Calculated properties

Compound  Space group  System  Theory  Result  observed
ordered Sr₀.₅Ca₀.₅AuSi  P6̄m2  -  r2SCAN  ρ 7.38 g/cm3; cohesive energy 4.04 eV/atom; density of states at the Fermi energy 0.29 per eV per atom  -
TlCd(NO₂)₃  R3  -  r2SCAN  ρ 4.93 g/cm3; decomposition energy ΔEd (compound minus competing phases) 106 meV/atom; cohesive energy 3.63 eV/atom  -
indium vanadate (InVO₄)  I4̄  -  r2SCAN  ρ 2.79 g/cm3; decomposition energy ΔEd (compound minus competing phases) 168 meV/atom; cohesive energy 5.19 eV/atom  InVO4 (phase not stated): density = 4.61 g/cm³ (crystalline phase)
Ni₄GaAs  Pmn2₁  no spin  r2SCAN  ρ 9.02 g/cm3; cohesive energy 4.31 eV/atom; density of states at the Fermi energy 0.563 per eV per atom  -
CoNiH₂  R3̄m  -  r2SCAN  ρ 7.74 g/cm3; decomposition energy ΔEd (compound minus competing phases) 69 meV/atom; cohesive energy 3.46 eV/atom; density of states at the Fermi energy 0.50 per eV per atom  -
MnCuSb  P4/nmm  -  r2SCAN  ρ 7.43 g/cm3; cohesive energy 3.30 eV/atom; density of states at the Fermi energy 0.267 per eV per atom  -
ZrNi₂Si₂  I4/mmm  -  r2SCAN  ρ 6.48 g/cm3; decomposition energy ΔEd (compound minus competing phases) -43 meV/atom; cohesive energy 5.71 eV/atom; density of states at the Fermi energy 0.51 per eV per atom  -
Ba3WB2O9  Cm  -  r2SCAN  ρ 5.91 g/cm3; cohesive energy 6.37 eV/atom  -
Yb₃Mg₂Ga  P3̄m1  -  r2SCAN  ρ 6.75 g/cm3; decomposition energy ΔEd (compound minus competing phases) 42 meV/atom; cohesive energy 2.32 eV/atom; density of states at the Fermi energy 0.94 per eV per atom  -
La₃SnSe₃  I4/mmm  -  r2SCAN+rVV10  ρ 6.43 g/cm3; decomposition energy ΔEd (compound minus competing phases) -5 meV/atom; cohesive energy 5.45 eV/atom; density of states at the Fermi energy 0.30 per eV per atom  -
iron(II,III) sulfide (Fe₃S₄)  C2/m  -  r2SCAN+rVV10  ρ 4.01 g/cm3; decomposition energy ΔEd (compound minus competing phases) 103 meV/atom; cohesive energy 4.32 eV/atom; density of states at the Fermi energy 0.37 per eV per atom  Fe3S4 (greigite, Fd-3m): density = 4.08 g/cm³
MnPt₃  P6₃/mmc  -  r2SCAN  ρ 17.65 g/cm3; decomposition energy ΔEd (compound minus competing phases) 72 meV/atom; cohesive energy 5.51 eV/atom; density of states at the Fermi energy 0.83 per eV per atom  -
Lu₃Ru₉Ge₂B₄  P6/mmm  -  r2SCAN  ρ 10.62 g/cm3; decomposition energy ΔEd (compound minus competing phases) 36 meV/atom; cohesive energy 6.16 eV/atom; density of states at the Fermi energy 0.75 per eV per atom  -
K₂NiCl₂F₂  I4/mmm  -  r2SCAN  ρ 3.05 g/cm3; decomposition energy ΔEd (compound minus competing phases) 17 meV/atom; cohesive energy 3.78 eV/atom  -
Tl₃CrCl₅  I4/mcm  -  r2SCAN+U+rVV10  ρ 5.62 g/cm3; decomposition energy ΔEd (compound minus competing phases) 96 meV/atom  -
KInGeTe4  I-4  -  r2SCAN  ρ 4.51 g/cm3; decomposition energy ΔEd (compound minus competing phases) 23 meV/atom; cohesive energy 2.82 eV/atom  -
Sb(NH₃)Cl₇  P1  -  r2SCAN+D4  ρ 2.51 g/cm3; decomposition energy ΔEd (compound minus competing phases) 77 meV/atom  -
Gd₂Ni₃B₃C₂  P4/nmm  -  r2SCAN  ρ 7.94 g/cm3; decomposition energy ΔEd (compound minus competing phases) 1 meV/atom; cohesive energy 6.11 eV/atom; density of states at the Fermi energy 0.30 per eV per atom  -
Ir₃Te₂I₅  P1̄  -  r2SCAN+rVV10  ρ 8.06 g/cm3; decomposition energy ΔEd (compound minus competing phases) 56 meV/atom; cohesive energy 3.69 eV/atom  -
PbBrCl  Pnma  -  r2SCAN+rVV10  ρ 6.58 g/cm3; decomposition energy ΔEd (compound minus competing phases) -18 meV/atom; cohesive energy 3.24 eV/atom  -
AcMg₃P₃  P6₃/mmc  -  r2SCAN  ρ 3.80 g/cm3; decomposition energy ΔEd (compound minus competing phases) 25 meV/atom; cohesive energy 3.75 eV/atom  -
CsAuO₂  Cmcm  -  r2SCAN  ρ 6.12 g/cm3; decomposition energy ΔEd (compound minus competing phases) 25 meV/atom; cohesive energy 3.29 eV/atom  -
Sr₃CrIr₂O₉  P4/mmm  -  r2SCAN  ρ 7.75 g/cm3; decomposition energy ΔEd (compound minus competing phases) 99 meV/atom; cohesive energy 5.30 eV/atom; density of states at the Fermi energy 0.43 per eV per atom  -
NiSbP  Cc  -  r2SCAN  ρ 6.19 g/cm3; decomposition energy ΔEd (compound minus competing phases) 169 meV/atom; cohesive energy 3.68 eV/atom  -
LuUO₄  I4₁/amd  -  r2SCAN  ρ 10.71 g/cm3; decomposition energy ΔEd (compound minus competing phases) 11 meV/atom; cohesive energy 7.25 eV/atom  -
CuN2I  Pmma  -  r2SCAN  ρ 3.86 g/cm3; cohesive energy 3.75 eV/atom  -
Mn₂ZrSn  Fm3̄m  -  r2SCAN+rVV10  ρ 7.61 g/cm3; decomposition energy ΔEd (compound minus competing phases) 90 meV/atom; cohesive energy 4.33 eV/atom; density of states at the Fermi energy 0.56 per eV per atom  -
LuCuOSe  P4/nmm  -  r2SCAN+rVV10  ρ 8.92 g/cm3; decomposition energy ΔEd (compound minus competing phases) 31 meV/atom; cohesive energy 5.72 eV/atom  -
Tl₃OI  Pm3̄m  -  r2SCAN+rVV10  ρ 8.64 g/cm3; decomposition energy ΔEd (compound minus competing phases) 237 meV/atom; cohesive energy 2.74 eV/atom; density of states at the Fermi energy 0.23 per eV per atom  -
RbBiF6  Fm-3m  -  r2SCAN  ρ 3.08 g/cm3; decomposition energy ΔEd (compound minus competing phases) 34 meV/atom; cohesive energy 3.40 eV/atom  -
Mn₃Cu₄Au₂Al₃  P3̄m1  -  r2SCAN  ρ 8.79 g/cm3; decomposition energy ΔEd (compound minus competing phases) 46 meV/atom; cohesive energy 3.84 eV/atom; density of states at the Fermi energy 0.33 per eV per atom  -
GaBAs₂  I4̄2d  -  r2SCAN+rVV10  ρ 5.44 g/cm3; decomposition energy ΔEd (compound minus competing phases) 105 meV/atom; cohesive energy 4.04 eV/atom  -